We ran ωB97M-V/SMD//B3LYP-D4 with no outer waters and a literature proton hydration energy on the 2-electron reduction of [SnCl$_{3}$(H$_{2}$O)$_{3}$]⁺ to [SnCl$_{3}$]⁻ and 3 H$_{2}$O in aqueous solution (remark: this method missed its lab check; the method's mean absolute error on like measurements is 0.49 V) and found that its standard half-cell reduction potential versus SHE is 0.72 V. We ran PBE0-D3(BJ)/SMD//B3LYP-D4 with no outer waters and a literature proton hydration energy on the aqueous half-reaction [Fe(C3H2O4)(H2O)4]⁺ + e⁻ ⇌ [Fe(C3H2O4)(H2O)4] (ligand, in any protonation state: malonate) (remark: the same calculation in ωB97M-V/SMD missed its lab check; the method's mean absolute error on like measurements is 0.38 V) and found that its standard half-cell reduction potential versus SHE is 0.73 V. We ran PBE0-D3(BJ)/SMD//B3LYP-D4 with 12 explicit outer waters on the aqueous half-reaction [TeOF5]⁻ + 2 H⁺ + 2 e⁻ ⇌ [TeF5(H2O)]⁻ (remark: the method's mean absolute error on like measurements is 0.19 V) and found that its standard half-cell reduction potential versus SHE is 1.27 V. We ran LC-ωPBE-D3(BJ)/SMD//B3LYP-D4 with no outer waters on the aqueous half-reaction [WO3(OH)]⁻ + 2 H2O + H⁺ + e⁻ ⇌ [WO(OH)4(H2O)]⁻ (remark: the same calculation in ωB97M-V/SMD missed its lab check; the method's mean absolute error on like measurements is 0.44 V) and found that its standard half-cell reduction potential versus SHE is -0.61 V. When the [IrCl3(H2O)3]⁺(aq)/[IrCl3(H2O)3](aq) half-cell is calculated with ωB97M-V/SMD//B3LYP-D4 with no outer waters and a literature proton hydration energy (remark: this method missed its lab check; the method's mean absolute error on like measurements is 0.49 V), the standard half-cell reduction potential versus SHE is 2.16 V. When the aqueous half-reaction [Cu(C3H6NO3)(H2O)4]⁺ + e⁻ ⇌ [Cu(C3H6NO3)(H2O)2] + 2 H2O (ligand, in any protonation state: L-serinate) is calculated with LC-ωPBE-D3(BJ)/SMD//B3LYP-D4 with no outer waters and a literature proton hydration energy (remark: the same calculation in ωB97M-V/SMD missed its lab check; the method's mean absolute error on like measurements is 0.44 V; a structure keeps a stray imaginary mode), the standard half-cell reduction potential versus SHE is 0.24 V. When the aqueous half-reaction [VOCl(OH)(H2O)2] + e⁻ ⇌ [VCl(OH)3(H2O)]⁻ is calculated with PBE0-D3(BJ)/SMD//B3LYP-D4 with no outer waters and a literature proton hydration energy (remark: the same calculation in ωB97M-V/SMD missed its lab check; the method's mean absolute error on like measurements is 0.38 V), the standard half-cell reduction potential versus SHE is -0.03 V. We ran ωB97M-V/SMD//B3LYP-D4 with no outer waters on the aqueous half-reaction [Pd(OH)3(H2O)3]⁺ + 2 H⁺ + 2 e⁻ ⇌ [Pd(OH)(H2O)3]⁺ + 2 H2O (remark: this method missed its lab check; the method's mean absolute error on like measurements is 0.49 V) and found that its standard half-cell reduction potential versus SHE is 1.71 V.